Calculated properties

EtCp adsorbed on Ru(0001) | r2SCAN+rVV10//rev-vdW-DF2 (remark: the same calculation in rev-vdW-DF2 missed its lab check) | reaction energy of formation from gaseous CH4 and gaseous H2 5.09 eV
F⁻ + SiF2(NH2)⁺ ion-pair channel of gas-phase SiF3(NH2) under electron impact | PBE0-D3(BJ)//ωB97X-D3(BJ) (remark: not checked against measurements) | 0 K thermochemical threshold energy 11.18 eV
tantalum monophosphide in I4_1md, freestanding 0.57 nm thick membrane with (001) surface orientation, made, 4 atomic layers thick, inequivalent surfaces, Ta termination on top, T = 300 K, current ∥ the more conductive in-plane ⟨100⟩ axis | RPBE on rescaled r2SCAN geometries (remark: not checked against measurements; functionals differ widely on its moments) | ballistic-limit G/W 5.03 G₀/nm | Sharvin conductance per unit cross section GSh/A 0.679 ×10¹⁵ S/m² | ballistic G/A as a fraction of the bulk value 13.5 | conductivity relative to bulk at the same constant relaxation time 7.95 | majority-spin ballistic conductance fraction G_maj/(G_maj + G_min) 48 %
process e⁻ + SiF2(OH)2 → SiF2(OH)⁻ + OH (DEA, gas phase) | r2SCAN-D4//ωB97X-D3(BJ) (remark: not checked against measurements) | 0 K thermochemical threshold energy 3.88 eV
dizirconium silicide in I4/mcm, vacant Zr site (Va_Zr) | r2SCAN (remark: this method missed its lab check on diffusion in compounds; uses lower magnetic states in which it wasn't relaxed) | basal-plane migration energy 1.76 eV | basal-plane diffusion activation energy Q, E_f + Em, stoichiometric composition at 300 °C 5.58 eV | activation energy for migration along [001] 1.76 eV | activation energy for diffusion along c (formation + migration), stoichiometric crystal at 300 °C 5.58 eV
gaseous SeCl(OSiMe3) | PBE0-D3(BJ) | molecular dipole moment 2.24 D | HOMO level -6.44 eV | calculated HOMO-LUMO energy gap 4.54 eV | zero point energy 306.0 kJ mol⁻¹ | entropy at 298 K and standard pressure 450 J/(mol K) | harmonic vibrational frequency of the most intense IR band 877 cm-1
(101) face of alpha-cristobalite SiO2 carrying 4.9 hydroxyls per square nanometre as single silanols, C atom (in C12H34N4Zr; bonded to 3 H and N; C-N 1.46 Å; one of 3 alike) of reacted Zr(NEtMe)4 (turned into C12H34N4Zr (with H2 from the slab, on O)), at a coverage of 0.61/nm² | HSE06 ΔSCF on r2SCAN+rVV10 geometries (remark: not checked against measurements; other products may be lower) | C 1s BE shift (ref. C bonded to 3 H and N in TEMAZ gas) 0.36 eV
Mo–Hg pair (neutral atoms, isolated), lowest electronic state found, unrestricted calculation | scalar-relativistic r2SCAN | net number of unpaired electrons at 0.4 Å 4 | net number of unpaired electrons at 0.45 Å 4 | net number of unpaired electrons at 0.5 Å 2 | net number of unpaired electrons at 0.6 Å 2 | net number of unpaired electrons at 0.7 Å 2 | net number of unpaired electrons at 0.8 Å 2
gaseous Nb(NtBu)Br3, name: tribromo(tert-butylimido)niobium | binary-encounter-Bethe (BEB) theory on Hartree-Fock orbitals with an ωB97M-V threshold (remark: not checked against measurements; Hartree-Fock's electronic state may differ from DFT's) | total electron ionization cross section at 10 eV 0.0789 Å² | total electron ionization cross section at 12 eV 0.778 Å² | total electron ionization cross section at 15 eV 3.93 Å² | total electron ionization cross section at 20 eV 10.5 Å² | total electron ionization cross section at 30 eV 19.1 Å² | total electron ionization cross section at 50 eV 25.9 Å²
InGaZnO4 quenched into the amorphous state at 270 K ps⁻¹, O atom (bonded to 2 Ga and 1 Zn; to 2 Ga and 2 Zn without the defect; 3.54 Å from the defect) at an O vacancy (charge +2; the missing O was bonded to 1 In and 2 Zn; nearest metals Zn at 2.6 Å, Zn at 2.7 Å, In at 3.1 Å, Zn at 3.5 Å and Ga at 3.6 Å) | HSE06 on r2SCAN geometries (remark: such values missed their lab check; a learned potential made the glass; includes a lasting rearrangement of the glass) | ¹⁷O NMR quadrupolar coupling parameter C_Q 5.07 MHz
gas-phase dissociative electron attachment e⁻ + MeSH → CH2SH + H⁻, parent molecule: methanethiol | B2GP-PLYP-D3(BJ)//ωB97X-D3(BJ) (remark: not checked against measurements) | 0 K thermochemical threshold energy 3.43 eV
CHC on the (111) surface of iridium | rev-vdW-DF2 (remark: this method missed its lab check) | reaction energy of formation from gaseous CH4 and gaseous H2 2.51 eV
Al vacancy on Li-terminated L12 Al3Li(100), outermost atoms shifted to the lowest-energy configuration found without enlarging the as-cut cell | r2SCAN (remark: this method missed its lab check on pure metals' adatoms; this form of the face wouldn't be stable in equilibrium) | hopping barrier 0.68 eV
wurtzite gallium mononitride, vacant Ga site next to Sn on the Ga site (Va_Ga–Sn_Ga), spin state with total moment 3 μB for defect charge +1 and 2 μB for defect charge 0 | HISS + one-dimensional multiphonon theory with HSE06 coupling (remark: the spin is unsure; from an extrapolated curve; depends on where the coupling is taken; such values missed their lab check badly, and real capture can be far faster) | direct multiphonon hole capture cross-section at 300 K, charge state 0 3.5e-16 cm²
Cu2O(100) with 5.6 bridging OH/nm² (model of native copper oxide), reaction C6H6N* + H2O → aniline + OH* at a full inhibitor layer of aniline (bound by aniline + OH* → C6H6N* + H2O; 4.2 per nm²), at a gas pressure of 10 Pa, in a 1.43 nm² simulation cell | transition-state theory on r2SCAN+rVV10 (remark: this method missed its lab check on layers' densities and losses; a higher saddle may lie on the way; an unconfirmed saddle; the top comes before the co-reactant splits; with estimated vibrations) | Arrhenius Ea of the reaction from the adsorbed state at 250 °C 1.33 eV | log10 A (s⁻¹), reaction from the adsorbed state, 250 °C 14.6 | log10[k(250 °C)/s⁻¹] for the adsorbed precursor state reacting 1.9 | log10 of the reactive uptake coefficient at 250 °C -11.2
HF-induced splitting of MoO2(OH)-OMoO2OH (MoO3 model cluster) at its Mo–O bond under aqueous conditions, 3 additional explicit H₂O, etchant at 1 mol L⁻¹, path starting with binding of the new group at the metal center | PBE0-D3(BJ)/SMD//B3LYP-D4 (remark: this method missed its lab check; the metal has fewer neighbors than in many solids, so may react far more easily than its film; the metal may hold too few waters; ωB97M-V's barriers on metals are below measured ones; forms with a further bridge, which can be much lower, were left out) | free energy of activation ΔG_act (25 °C, max. rise from reactants or any prior minimum) 42.1 kJ mol⁻¹ | log10 k (Eyring, per bond, k in s⁻¹, 25 °C, 1 M etchant) 5.4
the aqueous cleavage of the Si-O bond of Si(OH)3-OSiF3 (a cluster model of SiO2) by H3PO4, 3 further explicit waters, etchant at 1 mol/L, an alternative to the lowest path found, associative path | r2SCAN-D4/SMD//B3LYP-D4 (remark: this method missed its lab check) | free energy of activation ΔG_act (25 °C, max. rise from reactants or any prior minimum) 62.0 kJ mol⁻¹
reaction between surface-bound TaNCl3 and one hydrogen adatom to give TaNCl2 and HCl, both adsorbed, on the N-terminated (10-11) face of epsilon-phase TaN | RPBE//rev-vdW-DF2 (remark: probably too high; only an estimate, as no saddle converged; a reactant or product has no intact minimum) | energy barrier measured from the isolated adsorbed reactants 2.71 eV
an As dangling bond (backed by one Al, one Ga and one In) with added OH near the interface of Al2O3 on As-terminated In0.5Ga0.5As(001), 0.8 Å into the In0.5Ga0.5As from interface 2, the lower As-terminated (001) face of In0.5Ga0.5As against Al2O3 | HISS (remark: one site in one model; shallow levels aren't counted; a lower structure may be missing; the passivant also bonds to other atoms; the passivant doesn't stay bonded at the defect; the defect moves or rebonds away from this site; a nearby site is lower; a lower state of another sort isn't counted) | q(EF = E_VBM), In0.5Ga0.5As 0.00 e | stable charge state at the CBM of In0.5Ga0.5As -2 e
OH- and H-passivated Si(100)-2×1 (one of each per dimer, OH lining one side of the row and H the other), C atom (bonded to 3 H and C; one of 3 alike) of intact adsorbed GaEt3, at a coverage of 0.85/nm² | PBEsol ΔSCF on r2SCAN+rVV10 geometries (remark: not checked against measurements) | C 1s binding energy shift relative to C bonded to 3 H and C in gas-phase GaEt3 -1.57 eV
a-In-Zn-O (cation ratio In:Zn = 1:1), O atom (bonded to 2 In and 2 Zn; to 2 In and 1 Zn without the defect; 3.33 Å from the defect) at interstitial H (charge -1; as a hydroxyl; nearest metals Zn at 2.2 Å, Zn at 2.4 Å, In at 2.6 Å, In at 2.6 Å and In at 2.7 Å) | LAK on r2SCAN geometries (remark: such values missed their lab check; a learned potential made the glass; metals trap two of the electrons, and in HSE06 such forms are almost never as stable as charge +1; includes a lasting rearrangement of the glass) | ¹⁷O NMR quadrupolar coupling parameter C_Q -3.58 MHz
gaseous P(NH2), name: amidophosphorus | ωB97M-V//ωB97X-D3(BJ) (remark: not checked against measurements; a ground state's spin is unsure) | VIE 7.63 eV | IE_ad 7.36 eV | vertical first electron affinity 0.55 eV | adiabatic electron affinity 0.60 eV
uptake of one C6H8O7 molecule by [Sn(OH)4(H2O)2](aq) to produce [Sn(C6H6O7)(OH)2(H2O)2](aq) with loss of 2 H2O, ligand, in any protonation state: citrate | r2SCAN-D4/SMD//B3LYP-D4 with no outer waters (remark: not checked against measurements, and ωB97M-V/SMD's mean absolute error on binding constants is 8.1 log units) | logarithmic equilibrium constant log K at 25 °C 8.4
scandium-doped wurtzite AlN (41.7% of cation sites), (0001) thin film, in-plane biaxial strain -1%, one Al28Sc20N48 quasirandom supercell, homogeneous ferroelectric switching along the path through the planar h-BN-like configuration | HSE06 on r2SCAN+rVV10 geometries | calculated VBM–CBM gap (at the transition state) 2.29 eV
cyclo[CH(CH2CH3)CH2CH2CH2CH2] adsorbed on Ni-terminated δ-Ni2Si(100) (axes b < a < c) | optB88-vdW//rev-vdW-DF2 (remark: the same calculation in rev-vdW-DF2 missed its lab check on binding energies) | harmonic Gibbs free energy of adsorption at 10 Pa and 200 °C 0.25 eV | harmonic Gibbs free energy of adsorption at 10 Pa and 300 °C 0.51 eV | harmonic Gibbs free energy of adsorption at 10 Pa and 400 °C 0.77 eV
wurtzite-type ZnO with lithium substituted on 16.7% and yttrium on 16.7% of the cation sites, σ = 0, single SQS configuration, Zn32Li8Y8O48 | r2SCAN+rVV10 (remark: this method missed its lab check) | high-frequency dielectric constant perpendicular to the c axis 3.93 | εzz^∞ (z ∥ c) 3.97
Te(SiMe3)2 adsorbed on bare Cu(111), coverage 0.67 per nm², intact | vdW-DF2 (remark: the same calculation in r2SCAN+rVV10 missed its lab check) | adsorption energy (negative if bound) -0.90 eV
oxygen vacancy in amorphous In–Zn–O (In:Zn = 1:5), 150-atom supercell, sample 5 | DD-PBE0 (remark: a learned potential made the glass; not checked against measurements; the highest saddle's energy is only estimated) | long-range Em from the lowest-energy site in the +2 charge state 1.46 eV
the reaction CHCHCHCHCH* → CHCHCHCCH* + H* on Si-terminated hexagonal MoSi2(10-11) | harmonic transition-state theory on rev-vdW-DF2 (remark: this method missed its lab check on barriers) | decadic logarithm of the forward rate coefficient in s⁻¹ at 200 °C 4.6 | decadic logarithm of the forward rate coefficient in s⁻¹ at 300 °C 6.1 | decadic logarithm of the forward rate coefficient in s⁻¹ at 400 °C 7.1 | log10 of the site-normalized backward rate constant in s⁻¹ at unit coverages, 300 °C 3.2
non-crystalline In–Ga–Zn oxide with [In]:[Ga]:[Zn] = 1:1:4, Ga atom (bonded to 4 O; 3.48 Å from the defect) at an O vacancy (charge +2; the missing O was bonded to 1 In, 1 Ga and 2 Zn; nearest metals Zn at 1.7 Å, Zn at 2.1 Å, Ga at 2.3 Å, In at 2.7 Å and Zn at 3.1 Å) | HSE06 on r2SCAN geometries (remark: such values missed their lab check; a learned potential made the glass) | ⁷¹Ga quadrupole coupling constant (C_Q) -8.8 MHz
the gas-phase dissociative electron attachment e⁻ + SiHBrI2 → SiHBrI⁻ + I | CCSD(T)//ωB97X-D3(BJ) (remark: not checked against measurements) | 0 K thermochemical threshold energy 0.27 eV
amorphous Si3N4 with 4.3 NH2 and 4.3 NH per nm², reaction RuCpEt(CO)2 → RuC9H10O2* (in which the surface's Si-N bond parts; RuCpEt(CO)2 = dicarbonyl(cyclopentadienyl)(ethyl)ruthenium), 1.16 nm² cell | HSE06-D3(BJ)//r2SCAN+rVV10 (remark: r2SCAN+rVV10 missed its lab check on barriers; its edge-sharing tetrahedra may be unusually reactive; one patch of a glass that a learned potential made; the slab has a lower form) | reaction barrier from the adsorbed state 1.18 eV | ETS relative to the separated reactants 0.27 eV